Computed values

crystal  symmetry  case  theory  remark  result
GaAl7N8  Cm  Mg on Al's site, an ordered alloy, on the 2a site with 4 N neighbours at a mean 1.90 Å  HSE  -  d_min(Mg–N), q = 0 1.99 Å; off-centre displacement of the Mg atom at charge 0 0.11 Å; d_min(Mg–N), q = -1 2.02 Å; off-centre displacement of the Mg atom at charge -1 0.01 Å
alpha-quartz SiO2  -  As replacing Si neighboring As replacing Si, charge +1, spin 1/2, about C1 symmetry, nucleus: O with 1 Si at 1.64 Å and 1 As at 1.71 Å, 1.71 Å from the atom with the most spin  r²SCAN on HSE06 geometries  this charge is never the stable one  quadrupolar coupling constant χ of oxygen-17 -8.04 MHz; Voronoi atomic spin population ρ 0.034 electrons
amorphous InGaZnO4  -  In atom (bonded to 5 O; 2.22 Å from the defect) at an O vacancy (charge +2; the missing O was bonded to 3 In; nearest metals In at 2.1 Å, In at 2.2 Å, In at 2.2 Å, Zn at 3.0 Å and In at 3.2 Å)  r²SCAN  not checked against measurements; a learned potential made the glass; without the cell's charged background, about 0.2 eV higher per unit of positive charge; with the core hole its sign may differ  In 1s binding energy shift without final-state effects, relative to the In average in the defect-free film -0.13 eV; In 1s binding energy shift in the initial-state approximation, relative to the same atom without the defect 0.40 eV
clean molybdenum (110) surface  -  Si(NCO)4 adsorbed, 1.12 nm² surface unit cell  r²SCAN+rVV10  -  closest approach of the molecule's C to any surface Mo atom 2.13 Å; closest approach of the molecule's N to any surface Mo atom 2.18 Å; closest approach of the molecule's O to any surface Mo atom 2.17 Å; max. Δd/d0 of the molecule's O-C bonds on adsorption 18 %; net Bader charge on the adsorbed molecule -3.70 e
Ru(cyclo-C(CHCH3)CHCHCHCHCH)(CH2CHCHCH2)(ads) on Ru(10-11)  -  -  rev-vdW-DF2  a bond is so stretched that an adsorbate may be little more than its pieces  shortest Ru_ads–Ru_surf distance 2.40 Å; shortest C–Ru bond length between adsorbate and surface 2.15 Å; maximum Ru–C bond distance in the adsorbate 2.34 Å; max. C-C bond length (adsorbate) 1.52 Å
gaseous YMeCl2⁺  -  doublet, cation of: dichloro(methyl)yttrium  ωB97X-D3(BJ)  -  Y–C distance 2.649 Å; distance from central Y to ligand Cl 2.358 Å; θ(C–Y–Cl) 100 degrees; θ(Cl–Y–Cl) 116 degrees
N vacancy near the interface of a SiO2 layer on the polar faces of GaN  -  5.9 Å into the GaN from interface 2, the N face, (000-1), of GaN against SiO2, at a site bonded to 4 Ga, Fermi level at the VBM of GaN, against N2 molecules  r²SCAN  one site in one model; not converged with the cell's size; an unsure charge correction; not checked against measurements  formation energy (q = +3) 1.95 eV
Rh(cyclo[CCHCHCHCH])(CO)2* dissociation to Rh(CO)2* + cyclo[CCHCHCHCH]* over the Al/Rh-terminated (110) facet of RhAl  -  -  r²SCAN+rVV10//rev-vdW-DF2  the same calculation in rev-vdW-DF2 missed its lab check; the barrier may be too low, as DFT didn't follow the whole path  forward activation barrier from the adsorbed reactant 1.45 eV
hydroxylated m-ZrO2(001) at a bridging OH coverage of 7.5 nm⁻²  -  surface O atom (bonded to 4 Zr; 2.6 Å below the surface's top heavy atom; one of 8 alike)  HSE06 ΔSCF on r²SCAN+rVV10 geometries  its lab check passed, but had no case like this  O 1s XPS binding energy on the vacuum scale with single-line experimental calibration 535.49 eV; O 1s core-level shift with respect to the substrate line 0.44 eV
LaTe2  Pma2  relaxed using the r2SCAN functional, b the shortest axis and c the longest  LAK + Boltzmann transport with a constant mean free path  the same calculation in r2SCAN missed its lab check; without dispersion, so weakly bound layers or chains may lie too far apart; its Fermi surface is small, so slight doping could change this greatly; so anisotropic that a polycrystal's value can lie far from the mean  Hall carrier concentration nH at 295 K (from the magnitude of the mean RH) 0.0118 ×10²² cm⁻³; μ_Hall/ℓ (T = 295 K, MFP ℓ in nm) 8.20 cm²/Vs
pristine (-111) facet of monoclinic-phase HfO2  -  ordered monolayer of the carboxylic acid C13H10O2 (R-COOH → RCOO* + H*, R = biphenyl-4-yl, H* on a surface anion)  r²SCAN+rVV10 on rev-vdW-DF2 geometries  this kind of calculation missed its lab check  packing density with the lower energy per molecule (2.29 vs. 4.58) 2.29 molecules/nm²
gaseous InHMe2  -  name: hydridodimethylindium  PBE0-D3(BJ)//ωB97X-D3(BJ)  not checked against measurements  IP_vert 9.14 eV; adiabatic IE 8.24 eV; AEA 0.32 eV; VDE (anion) 0.99 eV